First-principles data

| crystal | space group | system | functional | remark | isotropic hyperfine parameter a(⁶⁹Ga) [MHz] | b(⁶⁹Ga) (axial hf term, A∥ = a + 2b) [MHz] |
|---|---|---|---|---|---|---|
| hexagonal gallium nitride | - | Ga-site Mn paired with a N-site vacancy, charge +2, spin 3/2, about Cs symmetry, nucleus: Ga with 4 N at 1.94 to 1.98 Å, 3.27 Å from the atom with the most spin | DD-PBE0 on HSE06 geometries | may be spin-contaminated; the isotropic part lacks core polarization | 23.0 | 1.40 |
| theta-alumina | - | Al-site Ga paired with H in an interstitial position, charge 0, spin 1/2, on the Al site with 4 O at a mean 1.77 Å, about C1 symmetry, nucleus: Ga with 4 O at 1.83 to 1.89 Å and 1 H at 1.97 Å, part of the defect, 1.97 Å from the atom with the most spin | PBEsol on HSE06 geometries | this charge is never the stable one; the isotropic part lacks core polarization | 116 | 20.6 |
| zinc-blende GaAs | F-43m | Co on Ga's site, charge -1, spin 3/2, about Td symmetry, nucleus: Ga with 4 As at 2.45 to 2.46 Å, 6.94 Å from the atom with the most spin, mean of 12 alike | HSE06 | the isotropic part lacks core polarization | -0.56 | 0.05 |
| monoclinic gallium oxide | - | Ga-site Ca paired with O-site F, charge +1, spin 1/2, on the O site with 3 Ga at a mean 1.91 Å and the Ga site with 6 O at a mean 2.00 Å, about C1 symmetry, nucleus: Ga with 6 O at 1.93 to 2.07 Å, 2.07 Å from the atom with the most spin | PBEsol on HSE06 geometries | the isotropic part lacks core polarization | -37.5 | -0.34 |
| bixbyite In2O3 | Ia-3 | Ga on In's site next to Mo on In's site, charge +1, spin 1, on the In site with 6 O at a mean 2.18 Å and the In site with 6 O at a mean 2.19 Å, about C1 symmetry, nucleus: Ga with 6 O at 2.00 to 2.24 Å, part of the defect, 3.35 Å from the atom with the most spin | DD-PBE0 on HSE06 geometries | the isotropic part lacks core polarization | 60.3 | 1.29 |
| 4H-silicon carbide | - | Si-site Ga paired with C-site O, 4H polytype, charge 0, spin 1/2, on the hexagonal site of Si and the quasi-cubic site of C, about C1 symmetry, nucleus: Ga with 3 C at 1.96 Å and 1 O at 2.15 Å, part of the defect, 3.37 Å from the atom with the most spin | PBEsol on HSE06 geometries | the isotropic part lacks core polarization | 39.5 | 11.7 |
| zincblende gallium phosphide | - | Ga-site Mg paired with Ga-site Mg, charge -1, spin 1/2, about C2v symmetry, nucleus: Ga with 4 P at 2.33 to 2.37 Å, 4.47 Å from the atom with the most spin, mean of 4 alike | HSE06 | probably depends on the cell's size; the isotropic part lacks core polarization | -19.6 | -0.56 |
| ordered Hf₀.₅Zr₀.₅O₂ | Pc | Hf-site Ga paired with Hf-site Ta, polar orthorhombic phase, Hf and Zr in alternate (001) planes, charge -1, spin 1/2, about C1 symmetry, nucleus: Ga with 6 O at 1.94 to 2.24 Å, part of the defect, 3.69 Å from the atom with the most spin | PBEsol on HSE06 geometries | the isotropic part lacks core polarization | 40.1 | 0.43 |